DFT results

1. an O vacancy near the interface of amorphous HfO2 on amorphous In2O3, 6.5 Å into the amorphous In2O3 from interface 1, at a site bonded to 4 In: HISS (remark: one site in one model; one charge is only metastable; the glass itself may hold the carrier; a charge may be bound only by the small cell; a lower structure may be missing; the same calculation in HSE06 missed its lab check) thermodynamic transition level ε(+2/+1) relative to the valence band maximum of amorphous In₂O₃ 3.31 eV